crystal, space group, system, functional, remark, result
amorphous phase of In-Ga-Zn-O with 2:1:1 cation stoichiometry, -, "O atom (of a hydroxyl; neighbours In at 2.10 Å (which has 5 O), In at 2.17 Å (5 O), In at 2.27 Å (6 O); H at 0.997 Å; 1.0 Å from the defect) at interstitial H (charge +1; as a hydroxyl; nearest metals In at 2.4 Å, In at 2.5 Å, Ga at 2.6 Å, In at 2.8 Å and In at 3.0 Å), 1 eV broadening, energies calibrated against the measured ZnO peak", r2SCAN with half a core hole, such values missed their lab check; a learned potential made the glass, onset of the O K-edge absorption (where the cross-section reaches 0.25 Mb) 533.65 eV; centroid of the O K-edge absorption (over 528 to 548 eV) 540.14 eV; peak energy of the O K-edge absorption (1st of 2 peaks) 535.5 eV; peak energy of the O K-edge absorption (2nd of 2 peaks) 540.1 eV
hexagonal La₂O₃, "P3̄m1, trigonal", "pair made of a Hf substitutional on La and a vacancy on the O sublattice (HfLa–VO), charge 0, spin 1/2, on the O site with 4 La at a mean 2.39 Å, about Cs symmetry, nucleus: O with 1 Hf at 2.04 Å and 3 La at 2.38 to 2.47 Å, 2.45 Å from the atom with the most spin, mean of 2 alike", HSE06 hybrid DFT, "this charge is never the stable one; the sign means little, as η is near 1", quadrupole coupling eQVzz/h of ¹⁷O 0.68 MHz; field-gradient asymmetry η 0.90